Calculated properties

RuNi2Al3 [P4/mmm]
functional: PET-OMat-S (machine-learned potential)
formation energy from the elements: -0.67 eV atom⁻¹

Cd4Zn3S7 [R3m, no. 160]
functional: PBEsol
bulk modulus B_0: 67 GPa

InAl2Ga4P4Sb3 [Cm]
functional: PBEsol
G_H: 37.00 GPa
Hill-averaged Young's modulus: 93.37 GPa
maximum phonon frequency at Γ (simulation cell): 418.4 1/cm
enthalpy of mixing ΔH_mix from the Cm end members InGa6P4Sb3 and InAl6P4Sb3: -8.233 meV atom⁻¹
Poisson's ratio (Voigt–Reuss–Hill average): 0.262
empirical Vickers hardness estimate: 5.587 GPa

TiAlSi [P-62m, no. 189]
functional: r²SCAN
formation energy from the elements: -0.45 eV atom⁻¹

bismuth selenide [P2_1/m, no. 11], biaxially strained by -4.5% in the (100) plane
functional: r²SCAN
lowest optical phonon frequency at Γ (imaginary shown as negative): 39.21 1/cm
average ε_∞: 12.75
polarization-averaged long-wavelength refractive index: 3.570
expt.: unstrained Bi2Se3 (R-3m): electronic permittivity = 29 (in the basal plane)

Ca2CdTeO6 [R3, no. 146]
functional: HSE06
formation energy from the elements: -1.98 eV atom⁻¹

TaNb2N3 [P4/mmm, no. 123]
functional: PBEsol
calculated band gap: 0.00 eV

GeSiC [P3m1, no. 156]
functional: HSE06
calculated band gap: 0.00 eV

Ag2PbSnCl6 [R3, no. 146]
functional: LDA (VWN)
remark: doubtful
harmonic average of the effective mass of holes over crystal directions: 1.532 m_e

Sn5C [P3m1, no. 156]
functional: PBEsol
remark: without LO-TO splitting
highest optical phonon frequency at Γ: 512 1/cm

LiCa2SbO [P4/mmm]
functional: MACE-MPA-0 (machine-learned potential)
single-crystal elastic constant C44: 52.07 GPa
Poisson's ratio (Voigt–Reuss–Hill average): 0.189
polycrystalline longitudinal elastic wave velocity v_l: 5.629 km s⁻¹
shear sound speed (polycrystalline): 3.487 km s⁻¹
Debye temperature from elastic constants: 420.2 K

NbAl [Fd-3m, no. 227], lattice parameters set to WAl values
functional: LDA
electronic density of states near the Fermi level (within about 0.2 eV): 0.813 states/eV per atom
average electron speed at the Fermi level: 3.987 10⁵ m/s

SrPb3Se4 [Cmmm, no. 65]
functional: BEEF-vdW
remark: without LO-TO splitting
highest optical phonon frequency at Γ: 142 1/cm

In2Ga5Sb4As3 [Cm, no. 8]
functional: PBEsol
lowest optical phonon frequency at Γ (imaginary shown as negative): 36.10 1/cm

CoNi3Si8 [Pm-3m, no. 221], -2.25% uniaxial strain parallel to [110]
functional: GFN1-xTB (tight binding)
cell volume per atom: 14.5 A^3/atom

WSn3S3Se5 [P3m1, no. 156]
functional: HSE06
calculated band gap: 0.00 eV

MgSnP2 [I-42d]
functional: PBEsol
bulk modulus B_0: 61 GPa

ZrMoTiTe6 [R3, no. 146]
functional: r2SCAN+rVV10
electronic density of states near the Fermi level (within about 0.4 eV): 0.386 states/eV per atom
degree of spin polarisation around E_F: 15.58 %
maximum phonon frequency at Γ (simulation cell): 242.3 1/cm
largest on-site spin moment: 1.866 μ_B

NiAs-type IrSb
functional: PBEsol
Debye temperature from elastic constants: 275.1 K

TaRuNiCu [Pmmm], -0.8% biaxial strain in the (001) plane
functional: PBEsol
lowest optical phonon frequency at Γ (imaginary shown as negative): 145.4 1/cm

Sn5S4Te [R-3m, no. 166], lattice parameters set to Pb5S4Te values
functional: r²SCAN
average nearest-neighbor distance: 3.021 Å
mean distance between the tin site and the 6 closest atoms: 3.044 Å

Ag2TiSe3 [Imm2, no. 44], lattice parameters set to Ag2SnSe3 values
functional: PBEsol
lowest optical phonon frequency at Γ (imaginary shown as negative): 40.38 1/cm

B2NP [P-4m2], at 2 GPa
functional: GFN1-xTB (tight binding)
remark: without LO-TO splitting
highest optical phonon frequency at Γ: 916 1/cm

Sr2SiS4 [P2_1/m, no. 11]
functional: HSE06
remark: without LO-TO splitting
highest optical phonon frequency at Γ: 554 1/cm